DFT results

CsPbTbCl6 (P312, no. 149) | r²SCAN+rVV10 | electron mass (in the ab plane): 2.5 m_e | electron mass (along c): 3.0 m_e
TaMnFe2C (P4/mmm, no. 123) | r2SCAN | states at Fermi level with spin-orbit coupling: 0.41 per eV per atom | cohesive energy with spin-orbit coupling: 5.46 eV/atom
Sc4GaSiC2 (P-6m2, no. 187) | r2SCAN | states at the Fermi level per eV per atom of its element (Sc 3d): 0.23 | states at the Fermi level per eV per atom of its element (Ga 4s): 0.053 | states at the Fermi level per eV per atom of its element (Ga 4p): 0.75 | states at the Fermi level per eV per atom of its element (Si 3p): 0.30 | states at the Fermi level per eV per atom of its element (C 2p): 0.032
NbPdSe5 (Cmcm) | r²SCAN+rVV10 | electrons per atom (filled shells, Pd 4d): 8.8 | band centre from the Fermi level (filled shells, Pd 4d): -3.71 eV | electrons per atom (filled shells, Nb 4d): 4.0 | electrons per atom (filled shells, Se 4p): 4.2 | band centre from the Fermi level (filled shells, Se 4p): -3.08 eV
BaPd5Ge3 (Cmcm, no. 63) | r2SCAN | interband ε2 (3 eV): 9.8 | interband ε2 (5 eV): 5.9
NbCrMn4 (F-43m, no. 216) | r2SCAN | interband ε2 (3 eV): 20 | interband ε2 (5 eV): 9.8
RaSiO3 (P212121) | r2SCAN | mean Bader basin volume (Ra): 29.5 Å³ | mean Bader basin volume (Si): 2.8 Å³ | mean Bader basin volume (O): 17.6 Å³
Hf2NiSi3 (Fmmm, no. 69) | r2SCAN | absorption of a small sphere in water (400 to 700 nm): 10 μm²/μm³ | absorption of a small sphere in water (700 to 1350 nm): 4.9 μm²/μm³